With rev-vdW-DF2, we obtain for an ordered monolayer of the alcohol C12H26O (R-OH → RO* + H*, R = dodecyl, H* on a surface anion) on bare tetragonal SrTiO3(001), SrO-ended (packing density 4.95 molecules/nm², 3 per supercell) a count of tail torsion angles in the gauche state of 0 per cell, a ⟨N_bonds⟩ (molecule–surface) of 2 per molecule and a mean bond length between adsorbate O and surface Sr of 2.54 Å.
Calculations on an ordered monolayer of the phosphonic acid C8H19O3P (R-PO(OH)2 → RPO3H* + ½ H2, R = octyl) on pristine (110) face of NiAl (packing density 4.33 molecules/nm², 1 per supercell) with rev-vdW-DF2 yield a count of tail torsion angles in the gauche state of 0 per cell, a ⟨N_bonds⟩ (molecule–surface) of 2 per molecule and a mean bond length between adsorbate O and surface Al of 1.90 Å.
Calculations on an ordered monolayer of the amine C18H39N (R-NH2 → RNH2*, R = octadecyl) on pristine (0001) facet of Ru (packing density 3.97 molecules/nm², 1 per supercell) with rev-vdW-DF2 yield a count of tail torsion angles in the gauche state of 0 per cell, a ⟨N_bonds⟩ (molecule–surface) of 1 per molecule and a N(molecule)–Ru(surface) bond length of 2.24 Å.
Calculations on an ordered monolayer of the thiol C8H18S (R-SH → RS* + H*, R = octyl, H* on a surface anion) on bare β-Ga2O3(010) (1.46 molecules per nm², 1 per cell) with rev-vdW-DF2 yield a count of tail torsion angles in the gauche state of 0 per cell, a ⟨N_bonds⟩ (molecule–surface) of 2 per molecule and a mean bond length between adsorbate S and surface Ga of 2.39 Å.
With rev-vdW-DF2, we obtain for an ordered monolayer of the phosphonic acid C8H19O3P (R-PO(OH)2 → RPO3H* + ½ H2, R = octyl) on bare CoSi2(111), ending in a Si-Co-Si trilayer (packing density 3.28 molecules/nm², 2 per supercell) (remark: includes a rearrangement of the surface) a count of tail torsion angles in the gauche state of 0 per cell, a ⟨N_bonds⟩ (molecule–surface) of 2 per molecule and a mean bond length between adsorbate O and surface Si of 1.83 Å.
Calculations on an ordered monolayer of the aminosilane C8H21NSi (O-H* + R-SiMe2(NMe2) → O-SiMe2R* + HNMe2, R = butyl) on hydroxyl-covered m-HfO2(001) bearing 7.6 bridging OH/nm² (packing density 2.53 molecules/nm², 2 per supercell) with rev-vdW-DF2 yield a count of tail torsion angles in the gauche state of 0 per cell, a ⟨N_bonds⟩ (molecule–surface) of 1 per molecule and a mean bond length between adsorbate Si and surface O of 1.69 Å.
With rev-vdW-DF2, we obtain for an ordered monolayer of the phosphonic acid C11H23O3P (R-PO(OH)2 → RPO3H* + ½ H2, R = undec-10-enyl) on pristine (110) facet of W (packing density 4.72 molecules/nm², 1 per supercell) a count of tail torsion angles in the gauche state of 0 per cell, a ⟨N_bonds⟩ (molecule–surface) of 3 per molecule and a mean bond length between adsorbate O and surface W of 2.27 Å.
With rev-vdW-DF2, we obtain for an ordered monolayer of the carboxylic acid C7H5F9O2 (R-COOH → RCOO* + ½ H2, R = 1H,1H,2H,2H-perfluorohexyl) on pristine (110) facet of Ta (packing density 2.61 molecules/nm², 1 per supercell) (remark: a carboxylate has bent over, and binds through its carbon too) a count of tail torsion angles in the gauche state of 0 per cell, a ⟨N_bonds⟩ (molecule–surface) of 8 per molecule, a mean bond length between adsorbate O and surface Ta of 2.21 Å and a mean bond length between adsorbate C and surface Ta of 2.49 Å.
With rev-vdW-DF2, we obtain for an ordered monolayer of the phosphonic acid C12H24F3O3P (R-PO(OH)2 → RPO3H* + ½ H2, R = 12,12,12-trifluorododecyl) on pristine (111) facet of Al (packing density 3.63 molecules/nm², 1 per supercell) a count of tail torsion angles in the gauche state of 0 per cell, a ⟨N_bonds⟩ (molecule–surface) of 2 per molecule and a mean bond length between adsorbate O and surface Al of 1.95 Å.
With rev-vdW-DF2, we obtain for an ordered monolayer of the carboxylic acid C12H24O2 (R-COOH → RCOO* + H*, R = undecyl, H* on a surface anion) on bare rutile SnO2(110) (packing density 2.33 molecules/nm², 1 per supercell) (remark: sensitive to the slab's thickness) a count of tail torsion angles in the gauche state of 0 per cell, a ⟨N_bonds⟩ (molecule–surface) of 2 per molecule and a mean bond length between adsorbate O and surface Sn of 2.17 Å.
Calculations on an ordered monolayer of the carboxylic acid C11H5F17O2 (R-COOH → RCOO* + H*, R = 1H,1H,2H,2H-perfluorodecyl, H* on a surface anion) on pristine (10-10) face of GaN (packing density 3.04 molecules/nm², 1 per supercell) with rev-vdW-DF2 yield a count of tail torsion angles in the gauche state of 0 per cell, a ⟨N_bonds⟩ (molecule–surface) of 2 per molecule and a mean bond length between adsorbate O and surface Ga of 1.99 Å.
Calculations on an ordered monolayer of the alcohol C8H18O (R-OH → RO* + H*, R = octyl, H* on a surface anion) on bare rutile GeO2(110) (packing density 3.74 molecules/nm², 2 per supercell) with rev-vdW-DF2 (remark: sensitive to the slab's thickness; protons moved, so the layer isn't quite the equation's product) yield a count of tail torsion angles in the gauche state of 0 per cell, a ⟨N_bonds⟩ (molecule–surface) of 1 per molecule and a mean bond length between adsorbate O and surface Ge of 1.97 Å.